DFT results

Calculations on TiV$_4$RuAg$_2$ (P4/nmm) with DFT (PBEsol) yield a mean atomic volume of 14.3 Å³/atom.
With r2SCAN meta-GGA, we obtain for Rb2Sc6S9 (P-31m) a magnetization M of 0.00 Bohr magnetons per atom.
Calculations on K$_3$HI$_2$ (Pnma) with HSE06 hybrid DFT yield a calculated direct gap E$_g$^dir of 4.16 eV and a calculated E$_g$^SOC of 4.10 eV.
With r2SCAN meta-GGA, we obtain for ordered Co$_3$Ge$_{0.5}$Si$_{0.5}$ (P-6m2) a magnetization M of 1.03 Bohr magnetons per atom.
Calculations on Zr$_2$NiRuSi$_2$ (Pmc2$_1$) with r2SCAN meta-GGA yield an incompressibility of 182 GPa.
With the study of doping limits (r2SCAN+rVV10, against HSE06's band edges), we obtain for ordered Mg$_{0.375}$Cd$_{0.375}$Zn$_{0.25}$S (R3m) a VBM-referenced Fermi energy at the hole-doping limit of 0.08 eV and an n-type Fermi-level limit below E$_C$ of -0.21 eV.
Calculations on MgGa$_2$SnN$_4$ (I-42m) with HSE06 hybrid DFT yield a heat of formation of -0.42 eV per atom.
Calculations on Hf$_2$V$_2$O$_9$ (Cmce) with HSE06 hybrid DFT yield a calculated VBM–CBM gap of 4.43 eV.
With r2SCAN+rVV10, we obtain for CuNbF$_8$ (P-1) a mean atomic volume of 12.8 Å³/atom.
Calculations on H in an interstitial position in LiInO$_2$ (R-3m) with a hydrogen-like model (on r2SCAN+rVV10's band mass) (remark: a hydrogen-like estimate) yield a H$_i$ donor depth below the CBM, calculated with the HSE06 hybrid functional of 0.01 eV and a deepest defect transition level measured from the nearer of the VBM and CBM (HSE06) of 0.01 eV.
In the lab, GeO2 (rutile, P42/mnm) shows a band gap of 4.6 eV. Calculations on GeO$_2$ (Ia-3) with HSE06 hybrid DFT yield a calculated VBM–CBM gap of 4.75 eV.
With HSE06, as a correction to r2SCAN+rVV10, we obtain for a (100)-oriented surface of Ag$_2$SnTe$_2$S (Cmc2$_1$) a HSE06 depth of the valence band maximum below the vacuum level of 5.32 eV and an electron affinity (EA) from the HSE06 hybrid functional of 4.74 eV.